Computed values

Task: estimate the r2SCAN result for Ni4GeSi (021) [Pmn2_1] (no spin).
Answer: surface formation energy 1.8 J/m^2

Q: What does r2SCAN give for Ni5Pt3 [P2/m]?
A: The highest magnetic moment on any atom is 0.98 μB, the magnetic polarization J is 0.61 T, the unsigned degree of spin polarisation at EF is 50 % and the energetic preference for ferromagnetism over the lowest-lying alternative ordering is 71 meV per magnetic atom.

Q: What does r²SCAN+rVV10 give for the (010) surface of AsPS3 [P21/c] (against: water)?
A: The semi-local DFT ionization potential (IP) is 5.92 eV and the semilocal electron affinity χ = E_vac − EC is 3.72 eV.

Q: What does r2SCAN give for Ti2Ni-type Hf2Co?
A: The shear modulus G is 55 GPa and the elastic modulus is 146 GPa.

Q: What does r²SCAN+rVV10 give for NbMo2O8 [C2/m]?
A: The D_calc is 4.10 g/cm^3, the energy relative to competing phases is 91 meV per atom, the cohesive energy (E_coh) is 6.07 eV/atom and the density of states at the Fermi level is 0.29 per eV per atom.

Task: estimate the r2SCAN result for Na6Li2MnO6 [R-3].
Answer: D_calc 3.01 g/cm^3, energy relative to competing phases 223 meV per atom and cohesive energy (E_coh) 3.51 eV/atom

Q: What does HSE06, as a correction to r²SCAN+rVV10 give for the (010) surface of Rb2LiAlAs2 [Cmce]?
A: The ionisation potential at the HSE06 level is 1.70 eV and the hybrid-functional (HSE06) electron affinity at the most stable facet is -0.61 eV.

Q: What does HSE06 give for SrYbBe4N4 [I422]?
A: The magnetic moment per atom is 0.0 Bohr magnetons per atom.